Task: estimate the PET-OMat-S (machine-learned potential) result for NbV3Pd8 (C2/m) (on the lattice of Ta3NbPd8).
Answer: min. optical phonon freq. at Γ (imag. as negative) 83.91 cm⁻¹

Task: estimate the PET-OMat-S+D3(BJ) (machine-learned potential) result for Bi₄Sb₂S₃ (P3̄m1) (remark: without LO-TO splitting).
Answer: ω_max(Γ) 217 cm⁻¹

Task: estimate the PBEsol+DMFT result for the Nb-Os-Bi compound NbOsBi (F4̄3m).
Answer: largest local d moment surviving at long times in the paramagnet 0.000 μ_B and largest instantaneous d-electron local moment 1.679 μ_B

Task: estimate the r2SCAN+D3(BJ)-ATM result for the Pd-Cu-Zn compound PdCuZn₄ (C2/m).
Answer: V/N 13.3 Å³ per atom

Q: What does optB88-vdW give for HfZn2Si (P4/mmm)?
A: The calculated band gap Eg is 0.00 eV.

Q: What does B3LYP+SOC give for SrHOI (P6₃mc) (pressure: 1.5 GPa)?
A: The calculated direct band gap is 4.793 eV.

Task: estimate the PET-MAD-S 1.6 (machine-learned potential) result for SnPtSe₄ (tin platinum selenide) (Imma).
Answer: VRH shear modulus G 23.50 GPa, aggregate Young's modulus Y (VRH) 58.94 GPa, ν (Hill average) 0.254, longitudinal acoustic velocity (polycrystalline average) 3.247 km/s, isotropic aggregate VS 1.864 km/s and θD^el 208.7 K

Q: What does DFT (r2SCAN) give for Cs2IrClBr5 (I4mm) (remark: without LO-TO splitting)?
A: The ω_max(Γ) is 283 cm⁻¹.

Task: estimate the DFT-PBEsol result for BaSrPtO3 (C2/m).
Answer: hole conductivity effective mass (directional harmonic mean) 1.506 m0, VRH shear modulus G 52.01 GPa, aggregate Young's modulus Y (VRH) 134.2 GPa, ν (Hill average) 0.291 and longitudinal acoustic velocity (polycrystalline average) 4.669 km/s

Task: estimate the DFT (LDA) result for YHBrI (R3m).
Answer: average electron effective mass 0.97 m0

Q: What does HSE06+D3(BJ) give for Sc₂B (scandium boride) (P3̄m1) (remark: without LO-TO splitting)?
A: The ω_max(Γ) is 520 cm⁻¹.

Q: What does revTPSS give for Sc₂In₂AlN₅ (scandium indium aluminum nitride) (R3̄m) (remark: doubtful: it includes the strain energy of another functional's geometry)?
A: The formation enthalpy is -0.90 eV atom⁻¹.